{"compound": "monoclinic zirconia", "system": "Zr-site Fe, 300 K, defect conc. 1E20/cm3, q = -1, 5 unpaired e⁻, relaxation-time approx., excl. free-carrier scattering", "method": "HSE06 (partly with r2SCAN force constants) + T-matrix and Boltzmann transport", "remark": "the same calculation in r2SCAN missed its lab check on dopants that give free carriers; the defect's scattering is probably a little low; leaves out scattering by the defect's spin or reorientation; the host's anharmonic force constants fit less well than usual", "ν at 50% cumulative κ_L [THz]": 2.9, "phonon mean free path at 50% cumulative thermal conductivity [nm]": 19}
{"compound": "zinc-blende Ge0.5Si0.5", "space_group": "No. 216", "system": "Ge-site O, ordered model, charge -1, 1 unpaired electron, O relaxed off the site, like an interstitial beside a vacancy, no free-carrier scattering, 1e20 defects/cm³, 300 K, relaxation-time approximation", "method": "PBEsol (partly with r2SCAN force constants) + T-matrix and Boltzmann transport", "remark": "the same calculation in r2SCAN missed its lab check on dopants that give free carriers; leaves out scattering by the defect's spin or reorientation; from a small supercell, whose images affect the defect strongly; the real, disordered material conducts heat much less well; rough, as an atom is too loosely held to be harmonic; the force constants are rough", "ν at 50% cumulative κ_L [THz]": 1.0, "phonon mean free path at 50% cumulative thermal conductivity [nm]": 700}
{"compound": "alpha-Ga2O3", "space_group": "R-3c", "system": "Fe on Ga's site, charge +2, 3 unpaired electrons, no free-carrier scattering, 1e20 defects/cm³, 300 K, relaxation-time approximation", "method": "PBEsol (partly with r2SCAN force constants) + T-matrix and Boltzmann transport", "remark": "the same calculation in r2SCAN missed its lab check on dopants that give free carriers; the defect's scattering is probably a little low; leaves out scattering by the defect's spin or reorientation", "ν at 50% cumulative κ_L [THz]": 2.4, "phonon mean free path at 50% cumulative thermal conductivity [nm]": 65}
{"compound": "3C-SiC", "space_group": "F-43m", "system": "Ga on C's site, charge +1, 2 unpaired electrons, no free-carrier scattering, 1e20 defects/cm³, 300 K, relaxation-time approximation", "method": "PBEsol (partly with r2SCAN force constants) + T-matrix and Boltzmann transport", "remark": "the same calculation in r2SCAN missed its lab check on dopants that give free carriers; the defect's scattering is probably a little low; leaves out scattering by the defect's spin or reorientation; may not be converged in the phonon mesh; rough, as its electronic state depends on the k-points; sensitive to a small gap between the defect's levels", "ν at 50% cumulative κ_L [THz]": 1.8, "phonon mean free path at 50% cumulative thermal conductivity [nm]": 2200}